DFT results

Compound	Space group	Functional	Shear modulus (Hill average) [GPa]	Young's modulus (Hill average) [GPa]	Elastic constant C11 [GPa]	Elastic constant C12 [GPa]	Elastic constant C13 [GPa]	Elastic constant C33 [GPa]
Y3TiO6	P-62m	MACE-MPA-0 (machine-learned potential)	24.58	67.37	107.5	71.22	65.35	175.6